compound; space group; functional; alloy formation enthalpy from the F-43m parent compounds KVCl6 and RbVCl6 [meV/atom]
orthorhombic RbK2V3Cl18 (rubidium potassium vanadium chloride); Imm2; DFT-PBEsol; -0.037